Calculated properties

Crystal & Space group & System & Functional & Remark & Result \\
\hline
MgHg$_2$Te$_3$ & Imm2, #44 & - & HLE16 & - & hole mass (harmonic mean over directions) 0.234 m_e \\
Pb4GeTe5 & I4 & - & r2SCAN+rVV10 & - & hole mass (harmonic mean over directions) 0.156 m_e \\
HgZn$_4$STe$_4$ & R3m, #160 & - & r2SCAN+rVV10 & doubtful: the gap is so narrow that the bands may be inverted & hole mass (harmonic mean over directions) 0.162 m_e \\
ScGa$_3$Al$_2$P$_6$ & C222, #21 & - & TASK & - & hole mass (harmonic mean over directions) 0.578 m_e \\
Bi$_4$MoWO$_{12}$ & Cm, #8 & - & DFT (PBEsol) & doubtful & hole mass (harmonic mean over directions) 2.006 m_e \\
Ag$_2$B$_2$SSe$_3$ & C2, #5 & - & vdW-DF-cx & doubtful & hole mass (harmonic mean over directions) 0.760 m_e \\
ZnIn2Se4 & P-42m & - & v2-sregTM & - & hole mass (harmonic mean over directions) 0.332 m_e \\
CaHfIrGa & F$\bar{4}$3m, #216 & - & r2SCAN meta-GGA & - & hole mass (harmonic mean over directions) 0.511 m_e; shear modulus (Hill average) 57.16 GPa; Young's modulus (Hill average) 150.1 GPa; elastic constant C11 189.9 GPa; elastic constant C12 105.7 GPa; elastic constant C44 70.15 GPa \\
NaBeP & P-6m2 & - & DFT (PBEsol) & - & hole mass (harmonic mean over directions) 0.592 m_e; shear modulus (Hill average) 34.49 GPa; Young's modulus (Hill average) 85.06 GPa; elastic constant C11 177.5 GPa; elastic constant C12 41.98 GPa \\
Pb$_8$Se$_3$Te$_2$S$_3$ & P2/m, #10 & - & LAK & - & hole mass (harmonic mean over directions) 0.169 m_e; median energy of the optical transitions 2.978 eV \\
SiSe & Cmc2$_1$, #36 & 2D form, 1 ML & DFT-LDA & - & hole mass (harmonic mean over directions) 1.049 m_e \\
RbSnInCl$_6$ & P312, #149 & - & optB88-vdW & doubtful & hole mass (harmonic mean over directions) 6.258 m_e \\
CrPO$_5$ & P4/n, #85 & - & HSE06 hybrid DFT & doubtful & hole mass (harmonic mean over directions) 3.944 m_e \\
NpO$_2$F$_2$ & R$\bar{3}$m, #166 & - & r2SCAN+D3(BJ) & doubtful & hole mass (harmonic mean over directions) 9.025 m_e \\
SnCdHg$_2$S$_4$ & I$\bar{4}$, #82 & - & r2SCAN meta-GGA & - & hole mass (harmonic mean over directions) 0.997 m_e \\
LuAlH$_6$ & Fm$\bar{3}$m, #225 & - & DFT (PBEsol) & doubtful & hole mass (harmonic mean over directions) 0.627 m_e \\
InGaAlP3 & Cc & - & WC & - & hole mass (harmonic mean over directions) 0.240 m_e \\
Pb$_4$MgS$_5$ & I4, #79 & - & r2SCAN meta-GGA & - & hole mass (harmonic mean over directions) 0.340 m_e \\
Sn$_2$ZrTiO$_6$ & I4mm, #107 & - & DFT (PBEsol) & - & hole mass (harmonic mean over directions) 0.467 m_e; highest zone-centre vibration of the computed cell 808.3 cm⁻¹ \\
Mg$_4$Ga$_2$BiSbN$_8$ & Pm, #6 & - & optPBE-vdW & doubtful: the gap is so narrow that the bands may be inverted & hole mass (harmonic mean over directions) 1.681 m_e \\
Mg$_3$HgTe$_2$Se$_2$ & Cmm2, #35 & - & WC & - & hole mass (harmonic mean over directions) 0.299 m_e; shear modulus (Hill average) 11.73 GPa; Young's modulus (Hill average) 32.25 GPa; highest zone-centre vibration of the computed cell 291.4 cm⁻¹; energy of mixing from Mg3HgTe4 and Mg3HgSe4 in the P-43m structure 14.80 meV/atom; Poisson's ratio (Hill average) 0.374 \\
Zn$_4$S$_3$Te & I$\bar{4}$2m, #121 & - & PBEsol+D3(BJ)+U & - & hole mass (harmonic mean over directions) 0.360 m_e \\
Ba$_2$HgO$_2$Br$_2$ & C2/m, #12 & - & WC & doubtful & hole mass (harmonic mean over directions) 2.819 m_e \\
W2Se3Te & P2/m & sheet, 2 layers & rVV10 & - & hole mass (harmonic mean over directions) 0.969 m_e \\